Simulation summary

With HSE06, we obtain for Sc3RuGa3Ge2 in P-62m a DOS near EF (about ±0.2 eV) of 0.189 states/eV per atom.

With HSE06, we obtain for AlBN2 in Pmn21 (at 4 GPa) a calculated lowest direct band-gap energy E_dir of 6.089 eV.

With HSE06, we obtain for SrAg2Se2 in #164 a K0 of 50 GPa.

Calculations on Zr2Mo2CN in P2/m with SevenNet-0 (machine-learned potential) yield a lowest zone-center optical phonon frequency (negative if imaginary) of 123.9 cm^-1.

With HSE06, we obtain for SrCd4 in #139 a volume per atom of 27.5 A^3/atom.

Calculations on NaAg3HfS4 in #215 with MACE-MPA-0+D3(BJ) (machine-learned potential) yield a K0 of 35 GPa.

With MACE-MPA-0 (machine-learned potential), we obtain for K3SeO4H in P-43m a K0 of 18 GPa.

Calculations on HZO in #119 (at 10 GPa) with PBEsol yield a lowest zone-center optical phonon frequency (negative if imaginary) of 102.5 cm^-1.